Calculated properties

## m-HfO<sub>2</sub>, C substitutional on O, charge -1, spin 1/2, on the O site with 4 Hf at a mean 2.20 Å, about C1 symmetry, nucleus: O with 4 Hf at 2.12 to 2.29 Å, 2.68 Å from the atom with the most spin
PBEsol on HSE06 geometries results
remark: this charge is never the stable one
isotropic ¹⁷O HFCC: -16.3 MHz
anisotropic part b of the ¹⁷O hyperfine interaction (A∥ = a<sub>iso</sub> + 2b): -6.22 MHz
¹⁷O nuclear quadrupole coupling e²Qq/h: -0.78 MHz
local spin population from Voronoi analysis: 0.042 electrons

## bare Ir(111) slab, surface Ir atom (bonded to 9 Ir, and to Zn of the adsorbate; level with the adsorbate-free surface's top heavy atom; one of 3 alike) beside reacted ZnEt2 (split into C2H5Zn (on Ir) and C2H5 (on Ir)), at a coverage of 0.98/nm²
r2SCAN on r2SCAN+rVV10 geometries results
remark: other products may be lower
ground-state Bader charge of Ir: -0.19 e
Bader charge on core-ionised Ir, counting the hole's positive charge: -0.33 e